First-principles data

crystal & symmetry & system & functional & remark & result \\
\hline
ZnO (zinc monoxide) & - & V$_{\mathrm{Zn}}$, charge +1, spin 3/2, about C3v symmetry, nucleus: Zn with 4 O at 1.96 to 1.98 Å, 4.84 Å from the atom with the most spin, mean of 6 alike & DD-PBE0 on HSE06 geometries & the sign means little, as η is near 1 & quadrupole coupling constant of ⁶⁷Zn 2.58 MHz \\
InGaZnO$_{4}$ (indium gallium zinc oxide) & #10 & Zn$_{\mathrm{Ga}}$–Si$_{\mathrm{Ga}}$, Ga and Zn ordered in rows, charge +1, spin 1/2, about C1 symmetry, nucleus: Zn with 5 O at 1.95 to 2.17 Å, part of the defect, 2.15 Å from the atom with the most spin & HSE & the sign means little, as η is near 1 & quadrupole coupling constant of ⁶⁷Zn 18.9 MHz; η 0.93 \\